Simulation summary

crystal	case	functional	remark	result
SiH adsorbed on Ru/Si-terminated CsCl-type RuSi(110)	A = 0.97 nm²	optB88-vdW//rev-vdW-DF2	not checked against measurements	mean formation energy per adsorbate (1.0 per nm², against SiH4(g) and H2(g)) -0.33 eV; mean formation energy per adsorbate (4.1 per nm², against SiH4(g) and H2(g)) -0.51 eV; mean formation energy per adsorbate (8.2 per nm², against SiH4(g) and H2(g)) -0.51 eV
CN* on Ru(10-15)	A = 1.35 nm²	optB88-vdW//rev-vdW-DF2	the surface itself rearranges	mean formation energy per adsorbate (11.8 per nm², against CH4(g), NH3(g) and H2(g)) 2.17 eV; mean formation energy per adsorbate (14.8 per nm², against CH4(g), NH3(g) and H2(g)) 2.50 eV; mean formation energy per adsorbate (15.5 per nm², against CH4(g), NH3(g) and H2(g)) 2.55 eV
adlayer of Cp on Si-terminated C54-TiSi2(111)	A = 1.36 nm²	optB88-vdW//rev-vdW-DF2	not checked against measurements; the surface itself rearranges	mean formation energy per adsorbate (0.7 per nm², against CH4(g) and H2(g)) 5.14 eV; mean formation energy per adsorbate (5.1 per nm², against CH4(g) and H2(g)) 5.97 eV
Al-terminated γ-TiAl(110) bearing a CH₃O adlayer	A = 1.37 nm²	RPBE//rev-vdW-DF2	not checked against measurements; the surface itself rearranges; at best metastable in rev-vdW-DF2; may be far too high, as forms that rebuild the surface were set aside	mean formation energy per adsorbate (11.7 per nm², against CH4(g), H2O(g) and H2(g)) 1.11 eV; mean formation energy per adsorbate (13.1 per nm², against CH4(g), H2O(g) and H2(g)) 1.38 eV
an adlayer of N(CH3)2 on Mo(110)	1.12 nm² cell	optB88-vdW//rev-vdW-DF2	-	mean formation energy per adsorbate (0.9 per nm², against CH4(g), NH3(g) and H2(g)) 0.49 eV; mean formation energy per adsorbate (1.8 per nm², against CH4(g), NH3(g) and H2(g)) 0.49 eV; mean formation energy per adsorbate (2.7 per nm², against CH4(g), NH3(g) and H2(g)) 0.50 eV; mean formation energy per adsorbate (3.6 per nm², against CH4(g), NH3(g) and H2(g)) 0.50 eV; mean formation energy per adsorbate (4.5 per nm², against CH4(g), NH3(g) and H2(g)) 0.71 eV; mean formation energy per adsorbate (5.3 per nm², against CH4(g), NH3(g) and H2(g)) 0.83 eV
Pt adatoms on the Si-terminated (011) surface of PtSi (axes b < a < c)	A = 1.58 nm²	rev-vdW-DF2	not checked against measurements; the surface itself rearranges; may be far too high, as forms that rebuild the surface were set aside	mean formation energy per adsorbate (17.7 per nm², against Pt(s)) 0.01 eV
an adlayer of acac on Sc/Si-terminated ScSi(010) (axes c < a < b)	1.16 nm² cell, acac: acetylacetonate	r2SCAN+rVV10//rev-vdW-DF2	not checked against measurements; the program warned about an electronic state; may be far too high, as forms that rebuild the surface were set aside	mean formation energy per adsorbate (4.3 per nm², against CH4(g), H2O(g) and H2(g)) 3.49 eV
adlayer of atomic Si on Si-terminated hexagonal MoSi2(10-11)	A = 1.07 nm²	RPBE//rev-vdW-DF2	not checked against measurements; at best metastable in rev-vdW-DF2	mean formation energy per adsorbate (16.9 per nm², against SiH4(g) and H2(g)) 0.19 eV
an adlayer of Cp on Si-terminated CoSi2(111)	1.12 nm² cell	rev-vdW-DF2	not checked against measurements	mean formation energy per adsorbate (0.9 per nm², against CH4(g) and H2(g)) 5.40 eV; mean formation energy per adsorbate (1.8 per nm², against CH4(g) and H2(g)) 5.47 eV; mean formation energy per adsorbate (2.7 per nm², against CH4(g) and H2(g)) 5.54 eV
F adlayer on the Si-terminated NbSi₂(10-12) surface	A = 1.53 nm²	rev-vdW-DF2	not checked against measurements	mean formation energy per adsorbate (0.7 per nm², against F2(g)) -3.98 eV; mean formation energy per adsorbate (2.0 per nm², against F2(g)) -3.99 eV
SiCl adsorbate layer on the Si termination of ZrSi₂(021) (axis convention c < a < b)	A = 0.92 nm²	rev-vdW-DF2	not checked against measurements	mean formation energy per adsorbate (8.7 per nm², against SiH4(g), HCl(g) and H2(g)) -1.17 eV; mean formation energy per adsorbate (9.8 per nm², against SiH4(g), HCl(g) and H2(g)) -1.09 eV
adlayer of dmap on Cu(111)	0.9 nm² cell, dmap: 1-dimethylamino-2-propoxide	rev-vdW-DF2	not checked against measurements	mean formation energy per adsorbate (1.1 per nm², against CH4(g), H2O(g), NH3(g) and H2(g)) 3.64 eV; mean formation energy per adsorbate (2.2 per nm², against CH4(g), H2O(g), NH3(g) and H2(g)) 3.89 eV; mean formation energy per adsorbate (3.3 per nm², against CH4(g), H2O(g), NH3(g) and H2(g)) 4.11 eV; mean formation energy per adsorbate (4.4 per nm², against CH4(g), H2O(g), NH3(g) and H2(g)) 4.36 eV